Within PBE0-D3(BJ)//ωB97X-D3(BJ), gaseous AlBr3(py) (name: tribromo(pyridine)aluminium) (remark: not checked against measurements) is found to have an ionisation energy (vertical) of 9.23 eV, an adiabatic ionization potential of 8.86 eV, an electron affinity (vertical) of 1.03 eV, an adiabatic electron affinity of 1.51 eV and an anion VDE of 1.83 eV.
gaseous MoHCl4 (name: tetrachlorohydridomolybdenum) was studied in CCSD(T)//ωB97X-D3(BJ) (remark: not checked against measurements), where its ionisation energy (vertical) equals 8.73 eV, its adiabatic ionisation energy to the rearranged cation equals 8.23 eV, its electron affinity (vertical) equals 2.86 eV, its adiabatic electron affinity equals 3.55 eV and its anion VDE equals 3.89 eV.
gaseous Mo(C2H4)(CO) (name: carbonyl(ethylene)molybdenum) was studied in B2GP-PLYP-D3(BJ)//ωB97X-D3(BJ) (remark: not checked against measurements; a ground state's spin is unsure), where its ionisation energy (vertical) equals 6.97 eV, its adiabatic ionization potential equals 6.40 eV, its electron affinity (vertical) equals 0.57 eV, its adiabatic electron affinity equals 1.12 eV and its anion VDE equals 0.95 eV.
Within CCSD(T)//ωB97X-D3(BJ), gaseous SnH3F (name: fluorotrihydridotin) (remark: not checked against measurements) is found to have an ionisation energy (vertical) of 12.04 eV, an adiabatic ionisation energy to the rearranged cation of 9.17 eV, an adiabatic electron affinity of 0.15 eV and an anion VDE of 1.78 eV.
Within PBE0-D3(BJ)//ωB97X-D3(BJ), gaseous YCl2(SMe) (name: dichloro(methanethiolato)yttrium) (remark: not checked against measurements) is found to have an ionisation energy (vertical) of 9.26 eV, an adiabatic ionization potential of 8.54 eV, an electron affinity (vertical) of 1.23 eV, an adiabatic electron affinity of 1.35 eV and an anion VDE of 1.53 eV.
Within ωB97M-V//ωB97X-D3(BJ), gaseous SiCl(NH2) (name: amidochlorosilicon) (remark: not checked against measurements) is found to have an ionisation energy (vertical) of 9.53 eV, an adiabatic ionization potential of 9.01 eV, an adiabatic electron affinity of 0.07 eV and an anion VDE of 0.96 eV.
gaseous IrOF4 (name: tetrafluorooxoiridium) was studied in CCSD(T)//ωB97X-D3(BJ) (remark: not checked against measurements; a large triples correction), where its ionisation energy (vertical) equals 11.66 eV.
Within PBE0-D3(BJ)//ωB97X-D3(BJ), gaseous MoO2(NEtMe) (name: (ethylmethylamido)dioxomolybdenum) (remark: not checked against measurements) is found to have an ionisation energy (vertical) of 8.27 eV, an adiabatic ionization potential of 7.90 eV, an electron affinity (vertical) of 1.27 eV, an adiabatic electron affinity of 1.41 eV and an anion VDE of 1.45 eV.
gaseous HfCl2(OtBu) (name: (tert-butoxo)dichlorohafnium) was studied in B2GP-PLYP-D3(BJ)//ωB97X-D3(BJ) (remark: not checked against measurements), where its ionisation energy (vertical) equals 7.16 eV, its adiabatic ionization potential equals 6.87 eV, its electron affinity (vertical) equals 0.90 eV, its adiabatic electron affinity equals 0.93 eV and its anion VDE equals 1.03 eV.
Within B2GP-PLYP-D3(BJ)//ωB97X-D3(BJ), gaseous PtF (name: platinum monofluoride) (remark: not checked against measurements; includes a large, rough spin-orbit shift) is found to have an ionisation energy (vertical) of 10.05 eV and an anion VDE of 2.33 eV.
Within CCSD(T)//ωB97X-D3(BJ), gaseous Ge(SiH3)2 (name: bis(silyl)germanium) is found to have an ionisation energy (vertical) of 8.67 eV.
Within B2GP-PLYP-D3(BJ)//ωB97X-D3(BJ), gaseous BCl(NEt2) (name: chloro(diethylamido)boron) (remark: not checked against measurements) is found to have an ionisation energy (vertical) of 7.66 eV, an adiabatic ionization potential of 6.07 eV, an electron affinity (vertical) of 0.03 eV, an adiabatic electron affinity of 0.46 eV and an anion VDE of 1.04 eV.
gaseous InCl2Br (name: bromodichloroindium) was studied in r²SCAN-D4//ωB97X-D3(BJ) (remark: not checked against measurements), where its ionisation energy (vertical) equals 10.67 eV, its adiabatic ionization potential equals 10.42 eV, its electron affinity (vertical) equals 1.22 eV, its adiabatic electron affinity equals 2.54 eV and its anion VDE equals 3.43 eV.
gaseous WMe4 (name: tetramethyltungsten) was studied in ωB97M-V//ωB97X-D3(BJ) (remark: not checked against measurements), where its ionisation energy (vertical) equals 6.89 eV, its adiabatic ionization potential equals 6.60 eV, its adiabatic electron affinity equals 0.14 eV and its anion VDE equals 0.75 eV.
Within B2GP-PLYP-D3(BJ)//ωB97X-D3(BJ), gaseous PdCl2 (name: palladium dichloride) (remark: not checked against measurements) is found to have an ionisation energy (vertical) of 10.65 eV, an adiabatic ionization potential of 10.62 eV, an electron affinity (vertical) of 4.05 eV, an adiabatic electron affinity of 4.19 eV and an anion VDE of 4.49 eV.
Within ωB97M-V//ωB97X-D3(BJ), gaseous PtBr4 (name: platinum tetrabromide) (remark: not checked against measurements; a ground state's spin is unsure) is found to have an ionisation energy (vertical) of 9.64 eV, an adiabatic ionization potential of 9.41 eV, an electron affinity (vertical) of 4.91 eV and an adiabatic electron affinity of 5.04 eV.